DFT results

Formula; Case; Functional; Remark; Result
hydroxylated monoclinic HfO2(-111), with 2.3 terminal OH and 2.3 bridging OH per nm²; "band of the bend of OH bonded to two Hf (mixed with the symmetric Hf-O stretch of OH bonded to two Hf; the 6th highest in wavenumber of 6 such; one mode per cell) at the reacting site after the step O-H* + TaCl5 → O-TaCl4* + HCl, 1.3 nm² cell"; r2SCAN+rVV10; "not checked against measurements; the product may have lower forms; less sure, as it couples to atoms that were held"; out-of-plane IR intensity per cell 0.8 km/mol
zircon-type HfO₄Si; titanium–nitrogen defect pair (Ti_Hf–N_O), charge 0, spin 1/2, about Cs symmetry, nucleus: Hf with 7 O at 2.10 to 2.28 Å and 1 N at 2.31 Å, 2.31 Å from the atom with the most spin; r2SCAN on HSE06 geometries; the isotropic part lacks core polarization; "¹⁷⁷Hf isotropic hyperfine parameter a_iso -16.8 MHz; axial part (A∥ − A_iso)/2 of the ¹⁷⁷Hf hyperfine tensor -0.58 MHz"